When chalcopyrite AgGaS2 in I-42d is calculated with PBEsol, harmonic, on the crystal relaxed again in that, the highest Γ-point phonon frequency including LO-TO splitting is 381 cm⁻¹. We ran r²SCAN0 on rock-salt lithium hydride and found that its highest Γ-point phonon frequency including LO-TO splitting is 1156 cm⁻¹ and its longitudinal optical phonon frequency at the Γ point is 1156 cm⁻¹. Experimentally, it has a zone-centre LO phonon of 1114 cm⁻¹. We ran LAK on V2AlC MAX phase in P63/mmc (remark: the same as without the splitting, since it is a metal in LAK) and found that its highest Γ-point phonon frequency including LO-TO splitting is 697 cm⁻¹. We ran revPBE on LiV3O8 in P21/m and found that its highest Γ-point phonon frequency including LO-TO splitting is 1023 cm⁻¹.